{"formula": "a-GaZnO (Ga:Zn = 5:1)", "case": "O atom (of those within 4 Å) whose 1s level changes most at an O vacancy (charge 0)", "xc": "LAK with a full core hole on r2SCAN geometries", "remark": "such values missed their lab check; a learned potential made the glass; some sites include a lasting rearrangement of the glass", "centroid of the O K-edge X-ray absorption spectrum between 528 and 548 eV, broadened by 1 eV, aligned to the experimental peak of ZnO and averaged over the 3 sites where O is coordinated by 2 Ga [eV]": 538.42, "site-averaged O K-edge NEXAFS centroid for the 14 atoms with a first coordination shell of 2 Ga and 1 Zn (528–548 eV window, 1 eV broadening, calibrated to the experimental peak position of ZnO) [eV]": 538.67, "centroid of the O K-edge X-ray absorption spectrum between 528 and 548 eV, broadened by 1 eV, aligned to the experimental peak of ZnO and averaged over the 7 sites where O is coordinated by 3 Ga [eV]": 538.74, "site-averaged O K-edge NEXAFS centroid for the 3 atoms with a first coordination shell of 3 Ga and 1 Zn (528–548 eV window, 1 eV broadening, calibrated to the experimental peak position of ZnO) [eV]": 538.88, "shift in the O K-edge absorption threshold from that of the same atom with no defect, average of 32 sites [eV]": -0.39, "shift in the O K-edge onset energy relative to the same atom in the defect-free structure, lowest value among 32 sites [eV]": -1.48}
{"formula": "amorphous multicomponent oxide with In, Ga and Zn cations in a mole ratio of 2:3:1", "case": "hydroxyl's O at interstitial H (charge +1)", "xc": "r2SCAN with half a core hole", "remark": "such values missed their lab check; a learned potential made the glass; some sites aren't minima in HSE06; some sites include a lasting rearrangement of the glass", "highest of 34 site-resolved oxygen K-edge absorption centroids (taken from 528 to 548 eV, spectra broadened by 1 eV and calibrated to the experimental ZnO peak) [eV]": 540.87, "O K-edge NEXAFS centroid variability between sites (1 SD, n = 34) [eV]": 0.37, "centroid of the O K-edge X-ray absorption spectrum between 528 and 548 eV, broadened by 1 eV, aligned to the experimental peak of ZnO and averaged over the 4 sites where O is coordinated by 2 Ga [eV]": 540.35, "site-averaged O K-edge NEXAFS centroid for the 3 atoms with a first coordination shell of 2 In and 1 Zn (528–548 eV window, 1 eV broadening, calibrated to the experimental peak position of ZnO) [eV]": 540.14, "centroid of the O K-edge X-ray absorption spectrum between 528 and 548 eV, broadened by 1 eV, aligned to the experimental peak of ZnO and averaged over the 6 sites where O is coordinated by 3 In [eV]": 539.77, "site-averaged O K-edge NEXAFS centroid for the 9 atoms with a first coordination shell of 1 In and 1 Ga (528–548 eV window, 1 eV broadening, calibrated to the experimental peak position of ZnO) [eV]": 540.24}